First-principles data

Q: What does DFT (r2SCAN) give for Pd$_{4}$AgAu (space group Cmmm)?
A: The formation energy is -0.06 eV atom⁻¹.

Q: What does DFT (r2SCAN) give for Ca$_{4}$Ir$_{7}$As$_{6}$ (space group Im-3m)?
A: The formation energy is -0.74 eV atom⁻¹.

Q: What does r2SCAN+rVV10 give for BaGa$_{2}$As (space group Cm)?
A: The formation energy is -0.70 eV atom⁻¹.

Task: estimate the DFT (r2SCAN) result for La2Ni3AlSn4 (space group P-4m2).
Answer: formation energy -0.57 eV atom⁻¹

Task: estimate the DFT (r2SCAN) result for Rb$_{3}$AsO$_{3}$S (space group P2$_{1}$/m).
Answer: formation energy -1.68 eV atom⁻¹

Q: What does DFT (r2SCAN) give for BaPtIn$_{2}$Ge (space group I4mm)?
A: The formation energy is -0.73 eV atom⁻¹.

Task: estimate the DFT (r2SCAN) result for Sr3MgIn2 (space group Cmmm).
Answer: formation energy -0.39 eV atom⁻¹

Task: estimate the r2SCAN+rVV10 result for In3Bi (space group P4/mmm).
Answer: formation energy 0.04 eV atom⁻¹

Task: estimate the r2SCAN+U result for Ag$_{2}$Mn$_{3}$O$_{8}$ (space group C2/m).
Answer: formation energy -1.30 eV atom⁻¹

Q: What does DFT (r2SCAN) give for CaYMg$_{14}$ (space group P4/mmm)?
A: The formation energy is -0.02 eV atom⁻¹.

Q: What does DFT (r2SCAN) give for Eu2O2Te (space group I4/mmm)?
A: The formation energy is -2.69 eV atom⁻¹.

Q: What does DFT (r2SCAN) give for Y$_{2}$Rh$_{3}$IrGe$_{4}$ (space group P-4m2)?
A: The formation energy is -0.93 eV atom⁻¹.

Task: estimate the DFT (r2SCAN) result for Sc$_{2}$CuAu (space group Fm-3m).
Answer: formation energy -0.57 eV atom⁻¹

Task: estimate the DFT (r2SCAN) result for HfTaRu$_{2}$ (space group P4/mmm).
Answer: formation energy -0.60 eV atom⁻¹

Q: What does DFT (r2SCAN) give for Mg$_{2}$Hf$_{3}$Zn$_{2}$ (space group Cmmm)?
A: The formation energy is -0.05 eV atom⁻¹.

Q: What does DFT (r2SCAN) give for NiPt2Au (space group P4/mmm)?
A: The formation energy is -0.05 eV atom⁻¹.